Simulation summary

With DFT-r2SCAN, we obtain for Ba2SrTaO6 [C2/m] an electrons per atom (filled shells, Ba 5p) of 5.9, a band centre from the Fermi level (filled shells, Ba 5p) of -10.60 eV, an electrons per atom (filled shells, Ta 5d) of 2.4, a band centre from the Fermi level (filled shells, Ta 5d) of -2.95 eV, an electrons per atom (filled shells, O 2p) of 5.1 and a band centre from the Fermi level (filled shells, O 2p) of -1.53 eV.
Calculations on sodium rhodizonate (NaC₃O₃) with DFT-r2SCAN yield a mean electron mass of 2.40 m_e.
Calculations on HgCo(CO₃)₂ [R-3] with r²SCAN+U yield a net moment of 0.0 μB/atom.
Calculations on LaMn₂C₂ [I4/mmm] with r²SCAN + spin-orbit coupling yield a magnetic anisotropy constant of 2.14 MJ/m³, a magnetic anisotropy energy of 0.43 meV per magnetic atom, a magnetic anisotropy field of 9.3 T, a magnetic hardness parameter of 2.84, a bound on the energy product of 67 kJ/m³ and a spin magnetisation of 0.58 T.
Calculations on NaCr₃S₅ [C2/m] with DFT-r2SCAN yield a hole mass (at 9° from c) of 1.8 m_e, a hole mass (along b) of 3.4 m_e and a hole mass (at 9° from the normal to the bc plane) of 8.3 m_e.
Calculations on σ-Ta₂Al [P4₂/mnm] with DFT-r2SCAN yield a mean Bader charge (Ta) of 0.03 e and a mean Bader charge (Al) of -0.06 e.
With DFT-r2SCAN, we obtain for InSn [P2₁/m] a states at the Fermi level per eV per atom of its element (In 5s) of 0.075, a states at the Fermi level per eV per atom of its element (In 5p) of 0.38, a states at the Fermi level per eV per atom of its element (Sn 5s) of 0.062 and a states at the Fermi level per eV per atom of its element (Sn 5p) of 0.42.
With DFT-r2SCAN, we obtain for Ba₃Pd₄Sn₂ [C2/m] an elastic constant (C44) of 21.2 GPa, an elastic constant (C55) of 16.3 GPa, an elastic constant (C66) of 13.8 GPa, an elastic constant (C15) of -6.6 GPa, an elastic constant (C25) of 3.0 GPa and an elastic constant (C35) of 8.7 GPa.